Calculated properties

Crystal  Space group  System  Method  Remark  Result
ZnAl$_{2}$C  R$\bar{3}$m  -  MS2  -  D(E) averaged from about 0.2 eV below to about 0.2 eV above E$_{F}$ 0.240 states/eV per atom; avg. Fermi velocity v$_{F}$ 5.734 10⁵ m/s
ordered Ge$_{1.5}$Sn$_{0.5}$C$_{3}$  R3m  -  vdW-DF2  -  D(E) averaged from about 0.2 eV below to about 0.2 eV above E$_{F}$ 0.133 states/eV per atom
Co$_{2}$Al$_{3}$  I4/mmm  at 4.5 GPa  DFT (LDA)  -  D(E) averaged from about 0.2 eV below to about 0.2 eV above E$_{F}$ 0.650 states/eV per atom; DOS spin polarization near E$_{F}$ -11.54 %; maximum local spin moment 0.240 μ_B
W$_{2}$Co$_{3}$Ag$_{3}$  Amm2  at 5 GPa  DFT-PBEsol  -  D(E) averaged from about 0.2 eV below to about 0.2 eV above E$_{F}$ 0.994 states/eV per atom
Sc6PtAl2  P-62m  -  LAK  -  D(E) averaged from about 0.2 eV below to about 0.2 eV above E$_{F}$ 1.166 states/eV per atom
Ti3Ru5Al2  P4/mmm  -  AM05  doubtful  D(E) averaged from about 0.2 eV below to about 0.2 eV above E$_{F}$ 0.481 states/eV per atom
ScCo2  Fd-3m  -  DFT (LDA)  -  D(E) averaged from about 0.2 eV below to about 0.2 eV above E$_{F}$ 1.255 states/eV per atom; maximum local spin moment 0.000 μ_B
Rh$_{3}$Co$_{4}$Ru  Cm  -  HSEsol  -  D(E) averaged from about 0.2 eV below to about 0.2 eV above E$_{F}$ 0.466 states/eV per atom; DOS spin polarization near E$_{F}$ -38.51 %; maximum local spin moment 2.296 μ_B
Pb$_{2}$CaNP  P4/mmm  on the lattice of Pb2CaNAs  DFT-r2SCAN  -  D(E) averaged from about 0.2 eV below to about 0.2 eV above E$_{F}$ 0.357 states/eV per atom
Ru2IrCo3Ni2  Pmmm  +1.5% biaxial strain in the (001) plane, other dimensions held  DFT-PBEsol  -  D(E) averaged from about 0.2 eV below to about 0.2 eV above E$_{F}$ 1.234 states/eV per atom; DOS spin polarization near E$_{F}$ -11.34 %; maximum local spin moment 1.633 μ_B; direction-averaged in-plane stress σ$_{ip}$ (positive for tension) 8.311 GPa
BaLa2SnO6  P4/mmm  -  DFT-PBEsol  -  D(E) averaged from about 0.2 eV below to about 0.2 eV above E$_{F}$ 0.597 states/eV per atom
Hf$_{2}$IrSi$_{2}$  P4/mbm  +4.5% shear strain between [100] and [001]  DFT-PBEsol  -  D(E) averaged from about 0.2 eV below to about 0.2 eV above E$_{F}$ 0.415 states/eV per atom; energy difference ΔE with respect to the unstrained lattice 13.22 meV per atom; τ$_{shear}$ 5.830 GPa